Calculated properties

[HSE06] AgPtGaO4 (Imma): theoretical smallest valence-to-conduction band separation at the same k-point = 2.54 eV, theoretical energy gap including spin-orbit interaction = 2.23 eV, theoretical lowest direct bandgap including spin-orbit interaction = 2.60 eV
[HSE06] RhPoBr (C2/m): theoretical smallest valence-to-conduction band separation at the same k-point = 1.42 eV, theoretical energy gap including spin-orbit interaction = 1.00 eV, theoretical lowest direct bandgap including spin-orbit interaction = 1.27 eV